Calculated properties

When the reaction C4H7O2* + H* → C3H8 + CO2* at a full inhibitor layer of butanoic acid (bound by nPrCOOH + OH* → C4H7O2* + H2O; 3.4 per nm²) on amorphous SiO2 with 4.1 OH per nm² (1.45 nm² cell) is calculated with r2SCAN+rVV10 (remark: one patch of a glass that a learned potential made; the slab has a lower form), the QTAIM charge of the reacting O atom at the transition state is -1.52 e and the QTAIM charge of the reacting H atom at the transition state is 0.30 e.

When Co at the (11-24)[1-100] symmetric tilt grain boundary in hcp Ru (substituting for Ru, 3.1 solute atoms per nm²) is calculated with LDA + Landauer transport (remark: the same calculation in r2SCAN missed its lab check on pure metals' clean boundaries; the functionals differ widely on the added resistance; what a magnetic solute adds depends strongly on the functional; the functionals differ on the solute's moment; may not be converged; its magnetic state is unsure), the solute-induced increase in specific grain boundary resistance is -0.016 fΩ m², the ASR (area-specific resistance) is 0.718 fΩ m², the ⟨R⟩, average electron reflection probability is 55.8 % and the Landauer conductance per unit area is 0.7776 ×10¹⁵ S/m².